First-principles data

Compound; Space group; System; Functional; Remark; Principal ¹⁷O hyperfine value (smallest in size) [MHz]; Principal ¹⁷O hyperfine value (middle in size) [MHz]; Principal ¹⁷O hyperfine value (largest in size) [MHz]; Core-polarization part of the isotropic ¹⁷O hyperfine coupling [MHz]
magnesium oxide (MgO); -; Li(Mg)-N(O), charge +1, spin 1/2, about C1 symmetry, nucleus: O with 6 Mg at 2.09 to 2.16 Å, 2.77 Å from the atom with the most spin; HSE06; this charge is never the stable one; 1.35; 1.42; -8.93; 2.59
m-hafnium oxide; -; Y(Hf)-Liᵢ, charge +1, spin 1/2, about C1 symmetry, nucleus: O with 3 Hf at 2.04 to 2.18 Å, 2.65 Å from the atom with the most spin; HSE06; a lower, rearranged state exists; 1.03; 1.57; -46.9; 13.6
zinc oxide (ZnO); -; Li(Zn)-N(O), charge -1, spin 1/2, about C3v symmetry, nucleus: O with 4 Zn at 1.95 to 1.99 Å, 3.28 Å from the atom with the most spin, mean of 6 alike; HSE06; -; 1.81; 2.14; 2.32; -0.14
α-quartz germanium dioxide; P3₁21; F(O)-Y(Ge), charge -1, spin 1/2, about C1 symmetry, nucleus: O with 1 Ge at 1.69 Å and 1 Y at 2.09 Å, 3.38 Å from the atom with the most spin; HSE06; this charge is never the stable one; -14.8; -15.3; -18.8; 0.62
monoclinic ZrO2; P21/c; Ni on Zr's site, charge 0, spin 1, about C1 symmetry, nucleus: O with 1 Ni at 1.87 Å and 2 Zr at 2.06 to 2.14 Å, 1.87 Å from the atom with the most spin; HSE06; a lower, rearranged state exists; 2.58; -5.44; -7.67; -2.19
α-alumina; -; Hf(Al)-Y(Al), charge 0, spin 1/2, about C3 symmetry, nucleus: O with 4 Al at 1.86 to 1.99 Å, 3.42 Å from the atom with the most spin, mean of 3 alike; HSE06; -; -2.08; -2.13; -3.48; 0.16
rutile TiO2; P42/mnm; Mg on Ti's site next to interstitial H, charge 0, spin 1/2, about C1 symmetry, nucleus: O with 3 Ti at 1.93 to 1.99 Å, 2.72 Å from the atom with the most spin; HSE06; this charge is never the stable one; -2.35; -2.60; -19.0; 4.50
tetragonal SrTiO3; I4/mcm; Ru on Ti's site, charge -1, spin 1/2, about C4h symmetry, nucleus: O with 2 Ti at 1.93 to 1.99 Å and 2 Sr at 2.67 to 2.68 Å, 4.47 Å from the atom with the most spin, mean of 4 alike; HSE06; some of the distortion may be the host's own; 0.07; 0.09; -1.61; 0.34